Simulation summary

CdBe2HgSe4 [I-42m] by DFT-LDA (remark: doubtful: it includes the strain energy of another functional's geometry) => formation energy -0.52 eV/atom